Q: What does r²SCAN on HSE06 geometries give for the Hf-F pair (HfZr–FO) in m-zirconium(IV) oxide (charge 0, spin 1/2, on the O site with 3 Zr at a mean 2.09 Å, about C1 symmetry, nucleus: Zr with 7 O at 2.09 to 2.28 Å, 3.37 Å from the atom with the most spin) (remark: hardly checked against measurements for such a metal; much of the isotropic part may be the PAW potential's error; the isotropic part is numerically unsure by about 3 MHz; the orbital term is left out, and may be large; the isotropic part lacks core polarization; in a test radical the isotropic part was over 25% off the all-electron value)?
A: The ⁹¹Zr isotropic hyperfine coupling constant is 21.0 MHz.